Calculated properties

According to PET-MAD-S 1.6 (machine-learned potential), ordered Sn0.5Ge0.25Si0.25O2 (R3m) has a mean atomic volume of 23 Å³ per atom.

According to PBE, Nb4O5S5 (P-1) has a formation enthalpy of -1.6 eV per atom.

At the PBEsol level, AgCuAl2 (P-6m2) (+1% biaxial strain in the (10-10) plane) shows a mean atomic volume of 15 Å³ per atom.

According to PBEsol, ScTaPd2Pb2 (R3m) (remark: doubtful: it includes the strain energy of another functional's geometry) has a formation enthalpy of -0.3 eV per atom.

At the SevenNet-l3i5 (machine-learned potential) level, Ni2 Pd1 (P-3m1) (remark: without LO-TO splitting) shows a maximum zone-center phonon frequency (no LO-TO splitting) of 279 cm-1.

At the PET-MAD-S 1.6 (machine-learned potential) level, zinc-blende CdTe (F-43m) shows a polycrystalline longitudinal sound velocity of 2.949 km s⁻¹, an aggregate shear-wave velocity VS of 1.276 km s⁻¹ and a θD^el of 130.9 K. In experiments on CdTe (F-43m), the longitudinal speed of sound is 3.08 km/s, the transverse speed of sound is 1.7 km/s (zincblende, 300 K) and the Debye temperature is 162.7 K (single crystal, from elastic constants).

At the MACE-MPA-0 (machine-learned potential) level, C2 Co3 Hf1 (P6/mmm) shows a formation enthalpy of -0.2 eV per atom.

At the PET-OMAD-S (machine-learned potential) level, Cd1 Mg1 Se3 Zn1 (P3m1) shows a formation enthalpy of -0.8 eV per atom.

At the PBEsol level, YNbCoAu (Amm2) (at 12 GPa) shows a mean atomic volume of 17 Å³ per atom.

According to LDA, NaKTaNbO6 (R3) has a C33 of 254.8 GPa, a C44 of 60.06 GPa, a Poisson's ratio νH in the Hill approximation of 0.279, a polycrystalline longitudinal sound velocity of 6.293 km s⁻¹, an aggregate shear-wave velocity VS of 3.483 km s⁻¹ and a θD^el of 503.4 K.

At the PBEsol level, Au3 Ga3 Hf2 (Amm2) shows an a-axis lattice constant of 4.655 angstrom, a cell parameter along the b axis of 5.964 angstrom, a c-axis length of 9.999 angstrom, a density of 13.84 g cm⁻³ and a mean distance to the closest neighbouring atom of 2.819 angstrom.

According to PET-MAD-S 1.6 (machine-learned potential), Ca1 F4 Zn1 (P4/mmm) has a formation enthalpy of -3.3 eV per atom.